{"compound": "LiIrSi2O6", "space_group": "R3, #146", "method": "DFT-LDA", "CBM effective mass [m_e]": 1.08}
{"compound": "Y3Sc3B2N8", "space_group": "R3m, #160", "method": "HSE", "atomic volume [A^3/atom]": 10.9}
{"compound": "La6Sn3O2", "space_group": "I4/mmm", "system": "+1.6% biaxial strain in the (001) plane", "method": "r²SCAN", "mean density of states in a window of roughly ±0.4 eV centred on EF [states/eV per atom]": 0.505, "strain energy Es [meV/atom]": 5.359, "⟨σ∥⟩ (tension positive) [GPa]": 1.822}
{"compound": "GaS", "space_group": "P6_3/mmc, #194", "system": "initial structure: NiAs type", "method": "r²SCAN", "remark": "doubtful", "mean density of states in a window of roughly ±0.2 eV centred on EF [states/eV per atom]": 0.288}
{"compound": "CaAuAs", "space_group": "P-6m2, #187", "method": "DFT-LDA", "remark": "without LO-TO splitting", "maximum zone-center phonon frequency (no LO-TO splitting) [cm-1]": 208}
{"compound": "ordered InO3Br0.5Cl0.5", "space_group": "R3m, #160", "method": "HSE", "density [g/cm^3]": 3.748, "average nearest-neighbor distance [Å]": 1.814, "a [Å]": 6.119, "mean distance between the indium site and the 9 closest atoms [Å]": 3.124}
{"compound": "InCuO", "space_group": "P2_1/m, #11", "system": "under 3 GPa pressure", "method": "MS1", "mean density of states in a window of roughly ±0.4 eV centred on EF [states/eV per atom]": 0.161}
{"compound": "Ga7P2As3Sb2", "space_group": "Cm", "system": "at 2 GPa", "method": "r²SCAN", "median optical excitation energy [eV]": 4.200}
{"compound": "Al2B2P3As", "space_group": "P3m1, #156", "method": "OFR2", "computed Eg (direct) [eV]": 0.362}
{"compound": "Bi2S3", "space_group": "Pccn, #56", "method": "r²SCAN", "harmonic mean of the directional hole effective masses [m_e]": 0.522}
{"compound": "La2Cu3ZnSn4", "space_group": "P-4m2, #115", "system": "under biaxial strain of +1.5% in the (001) plane", "method": "GGA-PBEsol", "atomic volume [A^3/atom]": 21.5}
{"compound": "FePd4Ni4", "space_group": "I4/mmm, #139", "method": "PET-OMat-S (machine-learned potential)", "bulk modulus [GPa]": 137}